Within r²SCAN+D3(BJ), C8H7BrO2 in P-1 (-2% biaxial strain in the (001) plane) (remark: doubtful) is found to have a hole mass (harmonic mean over directions) of 2.862 m_e.

Ca1 H6 Lu1 Na1 in No. 174 was studied in HSE06 hybrid DFT, where its calculated smallest direct gap equals 4.796 eV and its hole mass (harmonic mean over directions) equals 1.384 m_e.